Ba2SrAu3 [P-3m1] | r2SCAN | real permittivity ε′ at 633 nm -3.0 | imaginary part of the dielectric function at 633 nm 6.7
monoclinic Cu$_5$Sn$_2$S$_7$ [C2, No. 5] | r2SCAN | number of electrons in occupied 3d states per Cu atom 9.7 | band center ε_3d − E$_F$ of occupied Cu states -2.10 eV | number of electrons in occupied 5s states per Sn atom 1.3 | band center ε_5s − E$_F$ of occupied Sn states -8.80 eV | number of electrons in occupied 5p states per Sn atom 1.9 | number of electrons in occupied 3p states per S atom 4.8
Rb3Sn4Br12 [Im-3] | r2SCAN+rVV10 | unscreened plasma frequency 1.99 eV | RMS Fermi velocity 6.46 ×10⁵ m/s | λ × ρ$_0$ 82.4 ×10⁻¹⁶ Ω m²
monoclinic Ca$_2$Cu$_3$Ge$_2$ [C2/m, No. 12] | r2SCAN | elastic constant C$_{44}$ 39.5 GPa | elastic constant C$_{55}$ 27.2 GPa | elastic constant C$_{66}$ 42.7 GPa | elastic constant C$_{15}$ 1.1 GPa | elastic constant C$_{25}$ -13.0 GPa | elastic constant C$_{35}$ -0.4 GPa
tetragonal La$_2$Pt$_4$AgZn$_3$ [P-4m2, No. 115] | r2SCAN | V/N 19.5 Å^3/atom
rhombohedral Li$_2$Fe$_3$PtO$_8$ [R-3m, No. 166] | r2SCAN+U | Fe 3d partial density of states at the Fermi level per eV per Fe atom 0.14 | Pt 5d partial density of states at the Fermi level per eV per Pt atom 0.33 | O 2p partial density of states at the Fermi level per eV per O atom 0.25
La3CoAl [C2/m] | r2SCAN | V/N 27.6 Å^3/atom
rhombohedral Cs$_2$Rb$_2$CdSb$_2$ [R-3m, No. 166] | r2SCAN+rVV10 | number of electrons in occupied 5p states per Cs atom 6.0 | centroid of the occupied Cs 5p PDOS (E$_{VBM}$ = 0) -9.45 eV | number of electrons in occupied 4p states per Rb atom 6.0 | centroid of the occupied Rb 4p PDOS (E$_{VBM}$ = 0) -12.13 eV | number of electrons in occupied 4d states per Cd atom 10 | centroid of the occupied Cd 4d PDOS (E$_{VBM}$ = 0) -8.66 eV
tetragonal NaAcTiO$_4$ [P4/nmm, No. 129] | r2SCAN | electric field gradient V$_{zz}$ at Ti 2.34 ×10²¹ V/m² | η of the EFG at Ti 0.00 | magnitude of the Ti quadrupole coupling constant 14.0 MHz | max. NQR freq. (Ti) 2.99 MHz
monoclinic La$_2$In$_2$Sn [C2/m, No. 12] | r2SCAN | first-neighbor distance r(In–In) 2.82 angstrom | closest In–Sn contact distance 2.90 angstrom | closest La–In contact distance 3.29 angstrom | closest La–Sn contact distance 3.29 angstrom
orthorhombic BVO (BiVO$_4$) [Cmcm, No. 63] | r2SCAN | elastic constant C$_{11}$ 154 GPa | elastic constant C$_{12}$ 39.8 GPa | elastic constant C$_{13}$ 80.9 GPa | elastic constant C$_{22}$ 54.2 GPa | elastic constant C$_{23}$ 34.2 GPa | elastic constant C$_{33}$ 125 GPa
Mg3Au4Ga7 [C2/m] | r2SCAN | mean net atomic charge of Mg from Bader analysis 1.61 e | mean net atomic charge of Au from Bader analysis -1.47 e | mean net atomic charge of Ga from Bader analysis 0.15 e